First-principles data

Q: What does ωB97M-V without VV10//ωB97X-D3(BJ) give for gaseous SnH3(OMe) (name: trihydrido(methoxo)tin) (remark: not checked against measurements)?
A: The average static electronic dipole polarizability is 8.60 Å³.